Simulation summary

compound	symmetry	case	theory	remark	result
BiIO4	Pca21	H substituting for O (site 2 of 4), 1 in 16	r²SCAN+D3(BJ)	-	lattice parameter a 5.622 Å; b 10.97 Å; c 5.699 Å; ⟨dNN⟩ at the dopant site 2.096 Å; relative variation of the volume per atom -1.079 %
ScBiSb2Se6	-	neutral Se vacancy (V(Se)) (site 6 of 6) in a sheet, 20-atom cell, chemical potentials of the pure elements	r²SCAN+rVV10	doubtful: it includes the strain energy of another functional's geometry	formation enthalpy 1.80 eV
Ag2HgSiSe4	I-42m, no. 121	(100) surface plane, 5.8 Å thick film	HSE06	-	IP 6.19 eV
TiCl2	Fmm2, no. 42	sheet, 2-layer-thick film	r²SCAN+D3(BJ)	-	conduction band minimum below the vacuum level 3.38 eV
CoPt2Cu	R-3m	-	EAM (force field)	-	C44 51.69 GPa; VRH Poisson's ratio 0.374; polycrystalline longitudinal elastic wave velocity vl 4.172 km/s; shear sound speed (polycrystalline) 1.871 km/s; Debye characteristic temperature from elastic data 268.2 K
Ti2CuNiAl10	Pm, no. 6	-	PBEsol	-	N(E) within ~0.4 eV of EF 0.592 states/eV per atom; energy relative to the composition-weighted average of TiCuAl5 and TiNiAl5 in their R3m forms 1.964 meV per atom
ZrCuSi2	P4/nmm	-	r2SCAN	-	calculated band-gap energy 0.00 eV
CdHg2Te3	Cc	(010) surface, 6.9 Å film	HISS	-	IP 5.59 eV
CaPtAl	Pbcm, no. 57	(010) surface plane, 11.3 Å thick film	HSE06	-	vacuum work function 3.35 eV
RuRhAl2	Fm-3m, no. 225	neutral Rh vacancy (V(Rh)), 32-atom cell, chemical potentials of the pure elements	PBEsol	doubtful	formation enthalpy 3.01 eV
H2MnOCl2	Pnma, no. 62	-	HSE06	-	calculated largest gap near EF 4.860 eV; calculated E_LUMO − E_HOMO 4.860 eV; largest local magnetic moment (spin contribution) 4.389 μ_B
Zn2AlNO2	Cmc21, no. 36	(100) surface plane, 4.7 Å thick film	r²SCAN+D3(BJ)-ATM	-	IP 5.57 eV
Ni7GeSb2P2	I4/mmm, no. 139	-	r2SCAN	-	N(E) within ~0.4 eV of EF 0.419 states/eV per atom
dolerophanite (Cu2SO5)	-	Bi substitutional on Cu (Bi(Cu)) (4-fold site), 25% Bi doping	HISS	-	calculated E_LUMO − E_HOMO 2.475 eV; total spin magnetic moment of the cell 2 μ_B; largest local magnetic moment (spin contribution) 0.786 μ_B
SnPtS2Te2	Imm2, no. 44	P substitutional on Te (P(Te)) (next to 2 Pt and 1 Sn), on 1 of 8 sublattice sites	BEEF-vdW	-	N(E) within ~0.4 eV of EF 0.227 states/eV per atom
U2Sb2BiAs	P-4m2	-	r2SCAN	doubtful: the cells may be in different spin or electronic states, so their differences needn't come from the stated change	net magnetization 0.64 μ_B/atom